Crystal & Case & Functional & Remark & Result \\
\hline
O3 on Cl/Rh(111) at an Cl precoverage of 4.0 atoms/nm² & cell cross-section 1.01 nm^2 & rev-vdW-DF2 & this method missed its lab check on clean surfaces; an adsorbed state may be short-lived; it may split as it lands & E_ad (negative = bound) -2.48 eV \\
atomic O adsorbed on amorphous Si3N4 with 4.3 NH2 and 4.3 NH per nm² & areal density of adsorbates: 0.86 nm⁻² & rev-vdW-DF2//r2SCAN+rVV10 & not checked against measurements; one small patch, and a learned potential made the glass; the surface is metastable, as it has a lower form; a bond of the surface opens & energy of adsorption, negative when adsorption is favorable -3.78 eV; adsorption energy using one-half the total energy of free O2 as the zero -0.70 eV \\
GeCl2-adsorbed hydroxylated α-Al2O3 (0001) surface, 15.3 bridging OH groups/nm² & non-dissociative adsorption, θ = 0.73 nm⁻² & RPBE-D3//r2SCAN+rVV10 & not checked against measurements & energy of adsorption, negative when adsorption is favorable -1.38 eV \\
H2S adsorbed on Si(110), with one H on each top Si atom & coverage 0.80 per nm², intact & ωB97M-V//r2SCAN+rVV10 & not checked against measurements & energy of adsorption, negative when adsorption is favorable -0.17 eV \\
CF3COOH/a-SiO2 (4.1 F nm⁻²) & non-dissociative adsorption, θ = 0.69 nm⁻² & HSE06-D3//r2SCAN+rVV10 & not checked against measurements; one small patch, and a learned potential made the glass; the surface is metastable, as it has a lower form & energy of adsorption, negative when adsorption is favorable -0.52 eV \\
AlF3 on the (321) surface of molybdenum & - & r2SCAN+rVV10//rev-vdW-DF2 & the same calculation in rev-vdW-DF2 missed its lab check & E_ad (negative = bound) -3.08 eV; formation energy (reference species: Al(s), HF(g), H2(g)) -6.87 eV \\
BuOH adsorbed on bare Cu(111) & non-dissociative adsorption, θ = 1.14 nm⁻² & r2SCAN+rVV10 & this method missed its lab check & energy of adsorption, negative when adsorption is favorable -0.86 eV \\
aniline adsorbed on Si0.5Ge0.5(100)-(2×1), with one H on each dimer atom & non-dissociative adsorption, θ = 0.82 nm⁻² & rev-vdW-DF2//r2SCAN+rVV10 & not checked against measurements; one random arrangement of the alloy & energy of adsorption, negative when adsorption is favorable -0.39 eV \\